Calculated properties

HSE06 run on monoclinic hafnia [P2_1/c], B_i defect, net magnetization 1 μB (q = +2), 0 μB (q = +1), metastable geometry for q = +2 (remark: one charge is never the lowest (negative U); such barriers missed their lab check, and real ones can be far lower) finished: classical activation energy for electron capture at charge +2, from the CC diagram = 0.40 eV, Marcus activation energy for electron capture by the defect in charge state +2 = 0.30 eV